Calculations on a germanium-for-antimony substitution (next to 3 Al and 1 In) in InAlSb2 [R3m] (1/14 substitution) with GGA-PBE (remark: doubtful) yield an energy of substitution of 0.70 eV.

With GGA-PBEsol, we obtain for Si substituting for Al in In3AlO6 [R3] (1 in 4) (remark: doubtful: it includes the strain energy of another functional's geometry) an energy of substitution of 1.48 eV.

With GGA-PBE, we obtain for Zn substituting for Pd in Pd [Fm-3m] (1 in 27) (remark: doubtful: it includes the strain energy of another functional's geometry) an energy of substitution of -1.49 eV.

Calculations on a hafnium-for-zirconium substitution in ZrTi2N3 [I4/mmm] (1/5 substitution) with PET-MAD-S 1.6 (machine-learned potential) yield an energy of substitution of -0.19 eV.